Within r2SCAN+U shifted to the HSE06 gap, FeInF5 (space group Immm) is found to have a long-wavelength index of refraction of 1.48, an electronic contribution to the dielectric constant of 2.18, an index of refraction at 589 nm of 1.49, an optical birefringence (λ → ∞) of 0.008, a birefringence at a wavelength of 589 nm of 0.009 and a reciprocal dispersive power of 56.
Within r²SCAN, BaSc2(P2O7)2 (space group P-1) is found to have a CBM effective mass of 10.00 m_e.
Y2Pd3AuSn4 (space group P-4m2) was studied in r²SCAN, where its elastic constant C11 equals 124 GPa, its elastic constant C12 equals 72.9 GPa, its elastic constant C13 equals 98.4 GPa, its elastic constant C33 equals 137 GPa and its elastic constant C66 equals 26.4 GPa.
Within r2SCAN+rVV10, Cs2KTlAs2 (space group Ibam) is found to have a dNN(Tl–As) of 2.81 angstrom, a dNN(K–As) of 3.29 angstrom and a dNN(Cs–As) of 3.61 angstrom.
Within r²SCAN, FeGeAsO (space group Pmc21) is found to have an EFG tensor eigenvalue Vzz for As of -14.0 ×10²¹ V/m², an EFG asymmetry parameter η at the As site of 0.73, an As quadrupolar coupling magnitude of 106 MHz, a frequency of the uppermost As NQR line of 57.3 MHz, an EFG tensor eigenvalue Vzz for O of 5.95 ×10²¹ V/m² and an EFG asymmetry parameter η at the O site of 0.16.
Sc5Pd2 (space group Ibam) was studied in r²SCAN, where its ε′(633 nm) equals -3.1 and its imaginary part of the dielectric constant at a wavelength of 633 nm equals 15.
TlFe2S2 (space group Cmcm) was studied in r2SCAN shifted to the HSE06 gap, where its na(589 nm) equals 4.17, its refractive index n along [010] at λ = 589 nm equals 3.86 and its nc(589 nm) equals 3.19.
Within r2SCAN shifted to the HSE06 gap, LaPoF (space group P63/mmc) is found to have a n⊥c (λ = 589 nm) of 3.03 and a nc(589 nm) of 3.46.
ScRh7 (space group Fm-3m) was studied in r²SCAN, where its average Sc Bader charge equals 1.59 e and its average Rh Bader charge equals -0.23 e.
La3Mn2N5 (space group Immm) was studied in r²SCAN, where its EFG tensor eigenvalue Vzz for Mn equals 12.9 ×10²¹ V/m², its EFG asymmetry parameter η at the Mn site equals 0.11, its Mn quadrupolar coupling magnitude equals 103 MHz and its frequency of the uppermost Mn NQR line equals 30.9 MHz.
Within r²SCAN, Gd2Fe2I (space group P63/mmc) is found to have an ε′(633 nm) of 8.1 and an imaginary part of the dielectric constant at a wavelength of 633 nm of 11.
Within r2SCAN+rVV10 shifted to the HSE06 gap, CsEuVS4 (space group P21/m) is found to have a principal refractive index at 589 nm (40° from a) of 2.00, a refractive index n along [010] at λ = 589 nm of 2.28 and a RI at 589 nm (21° from the c axis) of 2.34.